First-principles data

[GGA-PBEsol] Br1 Sb3 Se4 (No. 12): mass density = 5.949 g/cc, avg. NN distance rNN = 2.730 Å, a = 20.13 Å, b = 3.961 Å, lattice parameter c = 11.71 Å, β (conventional cell) = 114.5 deg
[PBE+D3(BJ)] La1 Se4 V1 (No. 187): mass density = 5.685 g/cc, avg. NN distance rNN = 2.769 Å, a = 3.923 Å, lattice parameter c = 11.08 Å, avg. NN distance at the La site (6 neighbors) = 2.939 Å
[rev-vdW-DF2] Ge1 O2 Zn1 (No. 129): mass density = 5.184 g/cc, avg. NN distance rNN = 2.025 Å, a = 3.798 Å, lattice parameter c = 7.551 Å, avg. NN distance at the Zn site (4 neighbors) = 1.987 Å
[GGA-PBE] Sb4Bi3I3 (C2/m): mass density = 6.550 g/cc, avg. NN distance rNN = 3.063 Å, a = 24.47 Å, b = 4.105 Å, lattice parameter c = 7.934 Å, β (conventional cell) = 108.0 deg
[GGA-PBE] B1 hafnium monocarbide, +2% strain applied along the [001] axis: mass density = 12.44 g/cc, avg. NN distance rNN = 2.316 Å, shortest Hf–X distance (X in the first shell) = 2.316 Å, longest Hf–X distance (X = first-shell neighbor) = 2.370 Å, strain averaged over the two transverse directions = -0.324 % [observed: unstrained HfC (rock salt, Fm-3m): density = 12.67 g/cm³ (theoretical density)]
[GGA-PBEsol] Cu2 Mo1 Ti1 (No. 99): mass density = 8.229 g/cc, avg. NN distance rNN = 2.591 Å, a = 3.144 Å, lattice parameter c = 5.531 Å, avg. NN distance at the Mo site (10 neighbors) = 2.668 Å
[GGA-PBEsol] Bi1 La1 O6 Sc1 Ti1 (No. 146): mass density = 7.126 g/cc, avg. NN distance rNN = 2.076 Å, a = 5.723 Å, lattice parameter c = 13.23 Å, avg. NN distance at the Ti site (6 neighbors) = 1.995 Å
[GGA-PBEsol] BCT-zinc(II) oxide: mass density = 5.444 g/cc, avg. NN distance rNN = 1.942 Å, a = 5.529 Å, lattice parameter c = 3.248 Å, smallest separation between any zinc atom and another atom = 1.942 Å [observed: ZnO (P63mc): density = 5.61 g/cm³ (theoretical density)]
[GGA-PBEsol] Ag2 Au1 Sn1 (No. 225): mass density = 11.94 g/cc, avg. NN distance rNN = 2.884 Å, a = 6.661 Å, avg. NN distance at the Au site (8 neighbors) = 2.884 Å
[GGA-PBE] Hf1 O6 Ti2 (No. 21): mass density = 3.157 g/cc, avg. NN distance rNN = 1.835 Å, a = 5.813 Å, b = 10.34 Å, lattice parameter c = 6.477 Å, avg. NN distance at the Hf site (4 neighbors) = 1.950 Å
[r²SCAN] α-cesium tin triiodide: mass density = 4.315 g/cc, avg. NN distance rNN = 3.380 Å, a = 6.243 Å, avg. NN distance at the I site (2 neighbors) = 3.122 Å [observed: a = 6.219 Å (α, cubic perovskite, high-temperature phase, stable above 426 K)]
[PBE+D3(BJ)] Re2 Se3 Te1 (No. 156) (remark: doubtful): mass density = 9.950 g/cc, lattice parameter c = 12.83 Å
[GGA-PBEsol] SiNbAlC (P-3m1): mass density = 4.947 g/cc, avg. NN distance rNN = 2.277 Å, a = 3.020 Å, lattice parameter c = 13.60 Å, avg. NN distance at the Si site (3 neighbors) = 2.096 Å
[PBE+D3(BJ)] cadmium selenide (No. 154): mass density = 6.536 g/cc, avg. NN distance rNN = 2.635 Å, a = 4.137 Å, lattice parameter c = 9.841 Å, avg. NN distance at the Cd site (2 neighbors) = 2.635 Å [observed: CdSe (P63mc): density = 5.74 g/cm³ (300 K)]
[GGA-PBEsol] In3Ga2AlP6 (C222): mass density = 4.252 g/cc, avg. NN distance rNN = 2.417 Å, a = 5.650 Å, b = 16.94 Å, lattice parameter c = 5.686 Å, avg. NN distance at the P site (4 neighbors) = 2.453 Å
[GGA-PBEsol] Hf1 Mg2 Nb1 O6 (No. 123): mass density = 5.369 g/cc, avg. NN distance rNN = 2.139 Å, a = 4.010 Å, lattice parameter c = 8.002 Å, avg. NN distance at the Mg site (12 neighbors) = 2.836 Å
[GGA-PBEsol] C15 ZrV2 (Fd-3m), -0.5% biaxial strain in the (110) plane: mass density = 6.732 g/cc, avg. NN distance rNN = 2.701 Å, shortest V–X distance (X in the first shell) = 2.552 Å, longest V–X distance (X = first-shell neighbor) = 2.586 Å, εzz (z normal to the (110) plane) = 0.833 % [observed: unstrained ZrV2 (Fd-3m): density = 6.4 g/cm³]
[GGA-PBEsol] SnCS4 (C2/m): mass density = 3.074 g/cc, avg. NN distance rNN = 1.939 Å, a = 12.17 Å, b = 6.068 Å, lattice parameter c = 7.586 Å, β (conventional cell) = 92.97 deg
[GGA-PBE] Au1 Mg1 Pb1 Y1 (No. 216), (001) biaxial strain, ε = +1%: mass density = 9.045 g/cc, avg. NN distance rNN = 3.137 Å, shortest Y–X distance (X in the first shell) = 3.137 Å, longest Y–X distance (X = first-shell neighbor) = 3.137 Å, εzz (z normal to the (001) plane) = -1.427 %
[GGA-PBE] Br3 Cl3 Cs2 Sn2 (No. 47): mass density = 3.703 g/cc, avg. NN distance rNN = 3.082 Å, a = 5.766 Å, b = 5.895 Å, lattice parameter c = 11.21 Å
[GGA-PBEsol] fluorite-type CoSi2 (Fm-3m), -2% biaxial strain in the (001) plane: mass density = 5.173 g/cc, avg. NN distance rNN = 2.290 Å, shortest Si–X distance (X in the first shell) = 2.290 Å, longest Si–X distance (X = first-shell neighbor) = 2.290 Å, εzz (z normal to the (001) plane) = 2.614 % [observed: unstrained CoSi2 (Fm-3m): density = 4.9 g/cm³ (300 K)]
[GGA-PBE] TaNbO4 (P21/c): mass density = 8.526 g/cc, avg. NN distance rNN = 2.038 Å, a = 5.086 Å, b = 5.116 Å, lattice parameter c = 5.069 Å, β (conventional cell) = 93.78 deg
[GGA-PBEsol] Al3 N6 Sc2 Y1 (No. 156): mass density = 4.640 g/cc, avg. NN distance rNN = 2.146 Å, a = 3.078 Å, lattice parameter c = 15.00 Å, avg. NN distance at the Al site (6 neighbors) = 2.108 Å
[rev-vdW-DF2] B2 In1 Sb3 (No. 42): mass density = 6.383 g/cc, avg. NN distance rNN = 2.421 Å, a = 5.705 Å, b = 14.88 Å, lattice parameter c = 6.151 Å, avg. NN distance at the Sb site (2 neighbors) = 2.367 Å
[GGA-PBEsol] Au1 Cs1 O2 (No. 194): mass density = 9.078 g/cc, avg. NN distance rNN = 2.415 Å, a = 3.571 Å, lattice parameter c = 11.99 Å, avg. NN distance at the Au site (6 neighbors) = 2.223 Å
[GGA-PBEsol] PtPdMn2 (C2/m) (remark: not the ground state): mass density = 11.82 g/cc, avg. NN distance rNN = 2.655 Å, a = 8.577 Å, b = 2.811 Å, lattice parameter c = 4.878 Å, β (conventional cell) = 100.8 deg
[GGA-PBE] Ge2 Se8 Ti1 Zr1 (No. 71): mass density = 5.135 g/cc, avg. NN distance rNN = 2.550 Å, a = 7.646 Å, b = 8.690 Å, lattice parameter c = 8.917 Å, avg. NN distance at the Se site (3 neighbors) = 2.609 Å
[GGA-PBEsol] Ga2TeS (R-3m): mass density = 5.957 g/cc, avg. NN distance rNN = 2.707 Å, a = 3.893 Å, lattice parameter c = 19.06 Å, avg. NN distance at the Ga site (6 neighbors) = 2.755 Å
[r²SCAN] C1 Mo1 N2 Nb2 (No. 187): mass density = 8.248 g/cc, avg. NN distance rNN = 2.195 Å, a = 2.951 Å, lattice parameter c = 8.589 Å, avg. NN distance at the Mo site (6 neighbors) = 2.169 Å
[GGA-PBEsol] Al3 In1 Ni4 (No. 229): mass density = 7.084 g/cc, avg. NN distance rNN = 2.540 Å, a = 5.866 Å, avg. NN distance at the In site (8 neighbors) = 2.540 Å
[DFT-LDA] C5 Si4 Ta1 (No. 160): mass density = 5.364 g/cc, avg. NN distance rNN = 1.905 Å, a = 3.113 Å, lattice parameter c = 39.10 Å, avg. NN distance at the Ta site (4 neighbors) = 2.052 Å
[GGA-PBEsol] B4 C4 Sc1 Sr1 (No. 83): mass density = 3.638 g/cc, avg. NN distance rNN = 1.753 Å, a = 5.342 Å, lattice parameter c = 3.581 Å, avg. NN distance at the Sc site (16 neighbors) = 2.693 Å